Compound, Space group, Method, Maximum spin moment within an atomic sphere [μ_B], Relative energy of the lowest-lying non-altermagnetic spin structure (lowest altermagnet taken as zero) [meV per magnetic atom]
Ta2Fe6B, I4/mmm, r2SCAN, 1.95, -10